formula  symmetry  system  method  result
wurtzite-derived Mg₂SbN₃  -  Mg-on-Sb antisite  HSE06  acceptor ionization energy (−/0) 1.92 eV; (−/0) level's depth below the conduction band minimum 0.78 eV; (2−/−) level relative to the valence band maximum 1.98 eV; (2−/−) level's depth below the conduction band minimum 0.72 eV
α-Si₃N₄  -  Ba substitutional on Si, on the 6c site with fractional coordinates (0.08, 0.51, 0)  DD-RSH-CAM  photoluminescence linewidth at 300 K for recombination of a conduction-band electron with the defect in charge state -1 0.75 eV
rhombohedral V₂Sr₂BaO₈  R-3m  (01-15) facet, terminated by 3 O over O, from the bulk band edges  r2SCAN  valence band maximum below the vacuum level 6.90 eV
OsTe2  Pnnm  As on Te's site, in the growth that favours it most  r2SCAN with HSE06 band edges  defect formation energy ΔHD,q (q = +1, EF = EV) 0.76 eV; defect formation energy ΔHD,q (q = 0, EF = EV) 0.98 eV; defect formation energy ΔHD,q (q = -1, EF = EV) 1.25 eV